alpha-gallium(III) oxide, fluorine at the oxygen position by DD-RSH-CAM (remark: a further charge may be stable; this method missed its lab check) → highest stable charge 1 e, lowest stable charge 0.00 e